Q: What does r²SCAN with HSE06 band edges give for zinc-site lithium (Li$_{\mathrm{Zn}}$) in ZnBe$_{2}$S$_{3}$ (Fdd2) (growth conditions giving the lowest defect formation energy) (remark: further charges may be stable)?
A: The E$_{form}$ at the VBM (q = +1) is 1.40 eV, the E$_{form}$ at the VBM (q = 0) is 1.24 eV and the E$_{form}$ at the VBM (q = -1) is 1.80 eV.

Task: estimate the r²SCAN result for CaCo$_{2}$Si$_{2}$ (101) (I4/mmm) (half a plane of Ca termination above Co).
Answer: mean in-plane tensile surface stress 1.0 N/m

Q: What does r²SCAN+U give for the (110) surface of ZnVO3 (Cmcm) (ending in Zn over 3 O)?
A: The surface energy σ is 0.69 J m⁻².

Task: estimate the HSE06 result for the vacancy-vacancy pair (V$_{\mathrm{Mo}}$–V$_{\mathrm{Mo}}$) in 2H-molybdenum disulphide (remark: v_Mo–v_Mo can rearrange into a lower defect).
Answer: binding energy of the complex (> 0 is attractive) for (V$_{\mathrm{Mo}}$-V$_{\mathrm{Mo}}$) (q = 0) from V$_{\mathrm{Mo}}$ (q = 0) + V$_{\mathrm{Mo}}$ (q = 0) 2.73 eV and binding energy of the complex (> 0 is attractive) for (V$_{\mathrm{Mo}}$-V$_{\mathrm{Mo}}$) (q = -2) from V$_{\mathrm{Mo}}$ (q = -1) + V$_{\mathrm{Mo}}$ (q = -1) 2.27 eV

Q: What does r²SCAN with HSE06 band edges give for phosphorus-site sulfur (S$_{\mathrm{P}}$) in IrSbP (P2$_{1}$/c) (growth conditions giving the lowest defect formation energy) (remark: further charges may be stable)?
A: The E$_{form}$ at the VBM (q = +1) is 0.08 eV, the E$_{form}$ at the VBM (q = 0) is 1.11 eV and the E$_{form}$ at the VBM (q = -1) is 2.13 eV.

Task: estimate the r²SCAN with HSE06 band edges result for carbon-site silicon (Si$_{\mathrm{C}}$) in rhombohedral boron carbide (R$\bar{3}$m) (3a position with (x, y, z) = (0, 0, 0)) (remark: further charges may be stable).
Answer: zero-phonon line (ZPL) for electron capture at q = +1 1.63 eV, Franck-Condon shift d$_{FC}$ for capture of an electron by a center of charge +1 0.28 eV, avg. phonon energy (e⁻ capture at q = +1) 77 meV, classical barrier for electron capture by multiphonon emission at a center of charge +1 1.63 eV, PL band maximum ħω_max for radiative capture of a CBM electron in charge state +1 1.35 eV and emission linewidth at 300 K for electron capture by the +1 charge state 0.36 eV

Task: estimate the r²SCAN with HSE06 band edges result for calcium-site yttrium (Y$_{\mathrm{Ca}}$) in Ca$_{2}$(Se$_{2}$O$_{5}$)(SeO$_{3}$) (P$\bar{1}$) (2i, frac. coords. 0.26 0.54 0.65, growth conditions minimizing the defect's E$_{form}$) (remark: further charges may be stable).
Answer: E$_{form}$ at the VBM (q = +1) -1.95 eV

Q: What does r²SCAN+rVV10 with HSE06 band edges give for a hydrogen interstitial (H$_{\mathrm{i}}$) in CsNiCl3-type caesium cadmium bromide?
A: The (+/-) level relative to the valence band maximum is 2.62 eV and the (+/-) level's depth below the conduction band minimum is 1.50 eV.

Q: What does r²SCAN+rVV10 with HSE06 band edges give for Tb on Cs's site in Cs3Tb2DyS6 (C2/m) (site 4g at 0 0.33 0, in the growth that favours it most) (remark: further charges may be stable)?
A: The defect formation energy at mid-gap is 0.75 eV.

Q: What does r²SCAN with HSE06 band edges give for tin-site antimony (Sb$_{\mathrm{Sn}}$) in MgSn$_{2}$O$_{5}$ (Cmcm) (remark: further charges may be stable)?
A: The number of unpaired electrons (q = +1) is 0.00 and the number of unpaired electrons (q = 0) is 1.

Task: estimate the r²SCAN with HSE06 band edges result for a vacancy on the fluorine sublattice (V$_{\mathrm{F}}$) in Ba$_{2}$WO$_{3}$F$_{4}$ (Cc) (4a position with (x, y, z) = (0.32, 0.46, 0.06)) (remark: further charges may be stable).
Answer: number of unpaired electrons (q = +1) 0.00 and number of unpaired electrons (q = 0) 1

Task: estimate the r²SCAN with HSE06 band edges result for Li on Zn's site in Cd2ZnS3 (Imm2).
Answer: number of unpaired electrons (q = +1) 0.00, number of unpaired electrons (q = 0) 1 and number of unpaired electrons (q = -1) 0.00